First-principles data

Q: What does ωB97X-D3(BJ) give for the activated complex of the insertion SiBr$_{4}$(g) + GeH$_{2}$(g) → GeH$_{2}$BrSiBr$_{3}$(g) (reaction path with 2S+1 = 1)?
A: The Si-Br distance (breaking bond) is 2.27 Å, the Si-Br Mayer bond order (breaking bond) is 1.00, the Si-Ge distance (forming bond) is 2.79 Å, the Si-Ge Mayer bond order (forming bond) is 0.44, the Ge-Br distance (forming bond) is 2.64 Å and the Ge-Br Mayer bond order (forming bond) is 0.43.

Task: estimate the ωB97X-D3(BJ) result for the gas-phase ligand-exchange reaction SiBr$_{2}$(CH$_{3}$)$_{2}$ + Al(CH$_{3}$)$_{3}$ → SiBr(CH$_{3}$)$_{3}$ + Al(CH$_{3}$)$_{2}$Br.
Answer: Si-Br distance (reacting bond in the first reactant) 2.22 Å, Si-Br Mayer bond order (reacting bond in the first reactant) 1.14, Hirshfeld charge on the Si in the first reactant 0.34 e, Al-C distance (reacting bond in the second reactant) 1.96 Å, Al-C Mayer bond order (reacting bond in the second reactant) 1.05 and Hirshfeld charge on the Al in the second reactant 0.59 e

Task: estimate the ωB97X-D3(BJ) result for the TS of the silylation SiBr$_{4}$(g) + Si$_{2}$Cl$_{6}$(g) → SiBr$_{3}$SiCl$_{3}$(g) + SiBrCl$_{3}$(g) (reaction path with 2S+1 = 1).
Answer: Si-Br distance (breaking bond) 2.34 Å, Si-Br Mayer bond order (breaking bond) 0.80, Si-Si distance (breaking bond) 3.15 Å, Si-Si Mayer bond order (breaking bond) 0.31, Si-Si distance (forming bond) 3.19 Å and Si-Si Mayer bond order (forming bond) 0.31

Q: What does ωB97X-D3(BJ) give for the gas-phase ligand-exchange TS for SiBr$_{4}$ + SiH$_{2}$Cl$_{2}$ → SiHBr$_{3}$ + SiHBrCl$_{2}$ (reaction path with 2S+1 = 1)?
A: The Si-Br distance (forming bond) is 2.48 Å and the Si-Br Mayer bond order (forming bond) is 0.64.